Calculated properties

We ran hybrid DFT (HSE06) on Y₃UBi₄ (Pm-3m) and found that its formation energy is -1.04 eV per atom.
When V₃Fe₄Ga (Pmmm) is calculated with DFT (r2SCAN) (remark: doubtful), the formation energy is -0.06 eV per atom.
We ran DFT (r2SCAN) on MnN (I4/m) and found that its formation energy is -0.13 eV per atom.
When Cs₂MgBr₄ (I4/mmm) is calculated with DFT-LDA, the formation energy is -1.98 eV per atom.
When Ca3PClBr2 (P4/mmm) is calculated with hybrid DFT (HSE06), the formation energy is -2.01 eV per atom.
We ran optB88-vdW on La₂CuZn₄Al₃ (P-4m2) (remark: doubtful: it includes the strain energy of another functional's geometry) and found that its formation energy is -0.41 eV per atom.
We ran SevenNet-0+D3(BJ) (machine-learned potential) on ordered Y₂Si₀.₇₅Ge₁.₂₅O₇ (P1) and found that its formation energy is -2.94 eV per atom.
When GaAlNP (Pmc2₁) is calculated with MACE-MPA-0 (machine-learned potential), the formation energy is -0.61 eV per atom.